L12 TiPt3 in Pm-3m was studied in DFT (PBE) (remark: doubtful), where its near-Fermi-level density of states (DOS, window half-width ≈ 0.2 eV) equals 0.352 states/eV per atom.

WMoSb2 in P-6m2 was studied in rSCAN, where its near-Fermi-level density of states (DOS, window half-width ≈ 0.2 eV) equals 0.425 states/eV per atom and its average vF equals 5.738 10⁵ m/s.

Within r²SCAN+rVV10, CdSe in Fm-3m (remark: doubtful) is found to have a near-Fermi-level density of states (DOS, window half-width ≈ 0.2 eV) of 0.066 states/eV per atom.

Within DFT (PBEsol), Ni2GeSi in Pmc21 (-1.5% uniaxial strain along [010], other dimensions held) is found to have a near-Fermi-level density of states (DOS, window half-width ≈ 0.2 eV) of 0.262 states/eV per atom, an E(ε) − E(0) of 2.002 meV per atom and a σ_uniaxial (tensile > 0) of -3.399 GPa.

Ni₃Sn₂Sb₂ in C2/m (+1.5% uniaxial strain along [001]) was studied in DFT (PBE), where its near-Fermi-level density of states (DOS, window half-width ≈ 0.2 eV) equals 0.401 states/eV per atom.

PbSn in F4̄3m was studied in MS2, where its near-Fermi-level density of states (DOS, window half-width ≈ 0.2 eV) equals 0.178 states/eV per atom and its average vF equals 8.066 10⁵ m/s.

Sn₇Si₃ in Imm2 (-1% biaxial strain in the (001) plane) was studied in r²SCAN+SOC, where its near-Fermi-level density of states (DOS, window half-width ≈ 0.2 eV) equals 0.472 states/eV per atom.

Within revTPSS, InSbPAs in Pmm2 is found to have a near-Fermi-level density of states (DOS, window half-width ≈ 0.2 eV) of 0.266 states/eV per atom.

Within MS2, TaWS₂Se₂ in C2/m is found to have a near-Fermi-level density of states (DOS, window half-width ≈ 0.2 eV) of 0.489 states/eV per atom.

Within DFT (PBE), Ru in Fm-3m is found to have a near-Fermi-level density of states (DOS, window half-width ≈ 0.2 eV) of 1.112 states/eV per atom, an average vF of 6.658 10⁵ m/s, a GH of 187.6 GPa, a Hill-averaged Young's modulus of 468.1 GPa, an elastic stiffness constant C11 of 473.9 GPa and an elastic stiffness constant C12 of 227.1 GPa. Experiment gives Ru (P63/mmc) a shear modulus of 168.6 GPa. Experiment gives Ru (cph, P63/mmc) a Young's modulus of 417 GPa.

Ir₆GeSi₂ in P6̄ was studied in DFT (PBE), where its near-Fermi-level density of states (DOS, window half-width ≈ 0.2 eV) equals 1.010 states/eV per atom.

Ti₄C₃N in R3̄m (-3% biaxial strain in the (0001) plane) was studied in LAK, where its near-Fermi-level density of states (DOS, window half-width ≈ 0.2 eV) equals 0.205 states/eV per atom.